Computed values

Formula & Symmetry & System & Method & Remark & Result \\
\hline
(0001)-oriented β-Si$_3$N$_4$ with 6.0 F per nm² and 6.0 NH per nm² & - & Al atom (bonded to 3 C, and to F of the surface) of intact adsorbed AlEt3, coverage 0.67 per nm² & r2SCAN ΔSCF on r2SCAN+rVV10 geometries & its lab check passed, but had no case like this; its calibration, in a metal, may not carry over; at best metastable, as a reacted form is lower & BE(Al 2p3/2) relative to E$_{vac}$ of the surface prior to adsorption (single-line experimental calibration) 77.67 eV \\
gaseous Pt(OAc)2 & - & name: bis(acetato)platinum & G0W0@ωB97X-D3(BJ)//ωB97X-D3(BJ) & not checked against measurements & vertical ionization energy from occupied level 19 (counted from the HOMO, degenerate levels as one) 24.7 eV; vertical ionization energy from occupied level 20 (counted from the HOMO, degenerate levels as one) 30.6 eV; vertical ionization energy from occupied level 21 (counted from the HOMO, degenerate levels as one) 33.9 eV \\
monoclinic HfO$_2$ & - & complex of a F-on-O substitution and a Sc-on-Hf substitution (F$_{\mathrm{O}}$–Sc$_{\mathrm{Hf}}$), charge -1, spin 1/2, on the O site with 3 Hf at a mean 2.08 Å, about C1 symmetry, nucleus: Hf with 6 O at 2.07 to 2.28 Å and 1 F at 2.19 Å, with the most spin & HSE06 & hardly checked against measurements for such a metal; the orbital term is left out, and may be large; the isotropic part lacks core polarization & isotropic hyperfine coupling constant of ¹⁷⁷Hf -14.1 MHz; ¹⁷⁷Hf dipolar HFC A$_{dip}$ (A∥ = A$_{iso}$ + 2A_dip) 7.13 MHz \\
antipolar o-ZrO$_2$ (Pbca) with 12.5% of cation sites occupied by Al and 6.25% by W & - & stress-free, one quasi-random Zr26Al4W2O64 cell & r2SCAN+rVV10 & not checked against measurements & shortest axis of the pseudocubic unit cell 4.974 Å; middle pseudocubic lattice parameter 5.040 Å; pseudocubic long-axis length 5.201 Å \\
Co & P6$_3$/mmc & freestanding 1.19-nm-thick (0001)-oriented thin film, 6 atomic layers, with 9.6 Cl atoms/nm² adsorbed in an ordered layer on the top face, 300 K, current along [11-20] & r2SCAN on rescaled PBEsol geometries & not checked against measurements; the adsorbed atoms are so close that they probably repel and overlap; for the clean film: a lower magnetic state may have been missed & ballistic conductance normalised by that of the bare film for the same transport direction 0.892 \\
Ge & Fd-3m & Mn on Ge's site at the 90° Shockley partial, Burgers vector 1/6⟨112⟩, line along ⟨110⟩, glide plane (111), core structure: glide set, with the double-period reconstruction, one defect per 16.1 Å of line & HSE06 on r2SCAN geometries & the same calculation in r2SCAN missed its lab check in Si; an electronic state is unsure & dislocation binding energy for a Fermi level 0.04 eV above the valence band maximum, positive if attractive 0.96 eV; dislocation binding energy for a Fermi level 0.61 eV above the valence band maximum, positive if attractive 0.81 eV \\
reaction AlH3(N(CH3)3)* → AlH2(N(CH3)3)* + H* on Al-terminated Al3Ta(110) precovered with 5.7 I per nm² & - & 1.4 nm² cell & optB88-vdW//rev-vdW-DF2 & the same calculation in rev-vdW-DF2 missed its lab check on clean surfaces' barriers; the layer rearranges into a higher form than its reference, and a lower one may exist; an adsorbed state may be short-lived & barrier height from the adsorbed reactant to the transition state 0.36 eV \\
amorphous SiO2 with 4.1 F per nm² & - & surface Si atom (bonded to 4 O, and to N of the adsorbate; 1.2 Å below the adsorbate-free surface's top heavy atom) beside intact adsorbed Hf(NEt2)4, coverage 0.69 per nm² & r2SCAN ΔSCF on r2SCAN+rVV10 geometries & its lab check passed, but had no case like this; one small patch, and a learned potential made the glass; the surface is metastable, as it has a lower form & BE(Si 2p3/2) relative to E$_{vac}$ of the surface prior to adsorption (single-line experimental calibration) 109.03 eV; ΔBE(Si 2p3/2) vs. the substrate peak -0.48 eV; initial-state contribution to the substrate-referenced silicon 2p3/2 binding-energy shift 0.11 eV; final-state term of ΔE$_B$(Si 2p3/2) relative to the substrate peak -0.59 eV \\
amorphous In-Zn oxide (In:Zn = 1:3) & - & Zn atom (bonded to 4 O; 2.52 Å from the defect) at interstitial H (charge +1; as a hydroxyl; nearest metals Zn at 2.4 Å, Zn at 2.5 Å, In at 2.6 Å, In at 2.9 Å and Zn at 2.9 Å) & r2SCAN & such values missed their lab check; a learned potential made the glass; includes a lasting rearrangement of the glass & ⁶⁷Zn NMR quadrupolar coupling parameter C_Q -20.4 MHz; EFG asymmetry parameter η 0.87 \\
Al(CH$_3$)$_3$ adsorbed at Ru(10$\bar{1}$5) with 2.4 nm⁻² of pre-adsorbed Me-amd & - & 1.69 nm² cell, Me-amd: N,N'-dimethylacetamidinate & RPBE//rev-vdW-DF2 & the same calculation in rev-vdW-DF2 missed its lab check on clean surfaces; an adsorbed state may be short-lived; it may split as it lands & adsorption energy E$_{ads}$ (negative = bound) 0.26 eV \\
rutile SnO$_2$ & P4$_2$/mnm & complex of a N-on-O substitution and a N-on-O substitution (N$_{\mathrm{O}}$–N$_{\mathrm{O}}$), charge +1, spin 1/2, about C1 symmetry, nucleus: O with 3 Sn at 2.04 to 2.10 Å, 2.68 Å from the atom with the most spin & r2SCAN on HSE06 geometries & this charge is never the stable one & ¹⁷O quadrupole coupling constant 6.15 MHz; net spin within the atom's Voronoi cell 0.041 electrons \\
ordered Hf$_{0.5}$Zr$_{0.5}$O$_2$ & Pc & complex of a C-on-O substitution and a Sr-on-Hf substitution (C$_{\mathrm{O}}$–Sr$_{\mathrm{Hf}}$), an ordered alloy, in its lowest form at each charge & r2SCAN & not checked against measurements & lowest principal elastic dipole moment at charge -2 and E$_F$ = E$_v$ (positive sign: defect expands the lattice) 16.6 eV; elastic dipole tensor, middle principal component, q = -2, E$_F$ at VBM, positive if the defect expands the lattice 22.6 eV; largest elastic dipole eigenvalue at charge -2, Fermi energy at the valence-band maximum (positive if the lattice expands) 34.7 eV \\